When a neutral interstitial F atom in HInO2 in Pmn2_1, no. 31 (32-atom cell, from the pure elements) is calculated with PBEsol, the defect formation energy is 1.13 eV. We ran PBEsol+D3 on a neutral P vacancy (next to 3 B and 1 Ga) in GaBP2 in R3m (28-atom cell, from the pure elements) (remark: doubtful: it includes the strain energy of another functional's geometry) and found that its defect formation energy is 3.37 eV. We ran MACE-MPA-0 (machine-learned potential) on a neutral N vacancy (site 1 of 4) in Al2Ga3InN6 in R3, no. 146 (24-atom cell, from the pure elements) and found that its defect formation energy is 3.59 eV. When a neutral As vacancy (site 2 of 5) in Ga3Al3As5Sb in P3m1 (36-atom cell, from the pure elements) is calculated with PBE, the defect formation energy is 3.86 eV. We ran MACE-MPA-0 (machine-learned potential) on a neutral Co vacancy in Co3Ge2SiTi3 in P3, no. 143 (27-atom cell, from the pure elements) and found that its defect formation energy is 1.61 eV. We ran PBEsol on a neutral O self-interstitial in ordered Cd0.5Zn0.5O in R3m, no. 160 (28-atom cell, from the pure elements) and found that its defect formation energy is 0.94 eV. We ran optB86b-vdW on a neutral Ga vacancy (site 1 of 2) in BiGa2Se4 in P4/nnc, no. 126 (28-atom cell, from the pure elements) (remark: doubtful: it includes the strain energy of another functional's geometry) and found that its defect formation energy is 4.24 eV. We ran PBEsol on a neutral S vacancy (next to 1 Cd and 3 Zn) in ordered Cd0.5Zn0.5S in R3m, no. 160 (28-atom cell, from the pure elements) and found that its defect formation energy is 3.28 eV. When a neutral Sn vacancy in zinc-blende Sn0.5Ge0.5 (32-atom cell, Sn-rich) is calculated with LAK (remark: doubtful: it includes the strain energy of another functional's geometry), the defect formation energy is 3.36 eV. When a neutral B interstitial in B5P3As2 in R3m (40-atom cell, from the pure elements) is calculated with rev-vdW-DF2, the defect formation energy is 4.89 eV. When a neutral Sn-on-Mg antisite in ordered Mg2Sn0.5Si0.5O4 in F-43m, no. 216 (28-atom cell, from the pure elements) is calculated with r²SCAN, the defect formation energy is 6.00 eV. When a neutral interstitial O atom in GePtTi in R3m, no. 160 (under -0.5% of biaxial strain in the (111) plane, 24-atom cell, from the pure elements) is calculated with PBEsol, the defect formation energy is -0.37 eV. We ran r²SCAN on a neutral Te self-interstitial in BiSb3Se3Te3 in Cm, no. 8 (30-atom cell, from the pure elements) (remark: doubtful: it includes the strain energy of another functional's geometry) and found that its defect formation energy is 2.47 eV. When a neutral Ge-on-Si antisite (site 2 of 3) in ordered Sn0.2Si0.3Ge0.5 in Cm, no. 8 (30-atom cell, from the pure elements) is calculated with LDA (remark: doubtful: it includes the strain energy of another functional's geometry), the defect formation energy is -0.12 eV. We ran PBE on a neutral Sr self-interstitial in Ba2Si6Sr in P-1, no. 2 (36-atom cell, from the pure elements) (remark: doubtful: it includes the strain energy of another functional's geometry) and found that its defect formation energy is 4.49 eV. We ran MACE-MPA-0 (machine-learned potential) on a neutral O vacancy (site 2 of 4) in ordered Hf0.5Zr0.5O2 in Pmmn, no. 59 (48-atom cell, from the pure elements) and found that its defect formation energy is 4.30 eV. We ran optB88-vdW on a neutral O vacancy (next to 2 Sb) in NbSbO5 in Cc (28-atom cell, from the pure elements) (remark: doubtful: it includes the strain energy of another functional's geometry) and found that its defect formation energy is 2.35 eV. We ran PBE on a neutral S-on-Pb antisite in CdPbSSe in R3m, no. 160 (28-atom cell, from the pure elements) (remark: doubtful: it includes the strain energy of another functional's geometry) and found that its defect formation energy is 2.09 eV. When a neutral Se-on-Ni antisite in AlLiNi4Se8 in I-4m2, no. 119 (28-atom cell, from the pure elements) is calculated with AM05 (remark: doubtful: it includes the strain energy of another functional's geometry), the defect formation energy is 1.39 eV. When a neutral N vacancy in cubic gallium mononitride (32-atom cell, N-rich) is calculated with PBE+D3(BJ) (remark: doubtful: it includes the strain energy of another functional's geometry), the defect formation energy is 3.68 eV. We ran PBE on a neutral In vacancy (site 2 of 2) in Sc4In2AlN7 in R3m (42-atom cell, from the pure elements) and found that its defect formation energy is 3.93 eV. We ran PBEsol on a neutral interstitial H atom in beta-trisilicon tetranitride in P6_3/m, no. 176 (28-atom cell, N-rich) and found that its defect formation energy is 3.51 eV. When a neutral Al vacancy (site 1 of 3) in ordered Ga0.5Al1.5O3 in Cm, no. 8 (30-atom cell, from the pure elements) is calculated with RPBE (remark: doubtful: it includes the strain energy of another functional's geometry), the defect formation energy is 11.39 eV. We ran vdW-DF-C09 on a neutral O vacancy (next to 3 Si) in ordered Sn0.25Si0.75O2 in Cmmm, no. 65 (24-atom cell, from the pure elements) and found that its defect formation energy is 6.51 eV. When a neutral Al vacancy (site 3 of 3) in Al6NP5 in P31m, no. 157 (36-atom cell, from the pure elements) is calculated with LDA (remark: doubtful: it includes the strain energy of another functional's geometry), the defect formation energy is 4.62 eV. We ran LDA on a neutral C vacancy in ZnCdC2O6 in R-3 (40-atom cell, from the pure elements) (remark: doubtful: it includes the strain energy of another functional's geometry) and found that its defect formation energy is 9.70 eV. We ran r²SCAN on a neutral O vacancy (3-fold site) in Hf3TiO8 in I-42m (24-atom cell, from the pure elements) (remark: doubtful: it includes the strain energy of another functional's geometry) and found that its defect formation energy is 6.40 eV. When a neutral interstitial H atom in dipalladium silicide in P31m, no. 157 (27-atom cell, Si-rich) is calculated with r²SCAN (remark: doubtful: it includes the strain energy of another functional's geometry), the defect formation energy is 0.88 eV. When a neutral Ta-on-Nb antisite (site 1 of 4) in HfN6Nb4Ta in Pm, no. 6 (24-atom cell, from the pure elements) is calculated with r²SCAN+SOC (remark: doubtful: it includes the strain energy of another functional's geometry), the defect formation energy is 0.08 eV. We ran SevenNet-l3i5 (machine-learned potential) on a neutral N vacancy (site 2 of 4) in Sc7AlN8 in C2/m (32-atom cell, from the pure elements) and found that its defect formation energy is 3.22 eV. We ran PBEsol on a neutral O self-interstitial in O3TiV in R3c, no. 161 (40-atom cell, from the pure elements) (remark: not the ground state; doubtful) and found that its defect formation energy is -0.64 eV. We ran LDA on a neutral H interstitial in In6PAs5 in P3m1 (36-atom cell, from the pure elements) and found that its defect formation energy is 1.11 eV.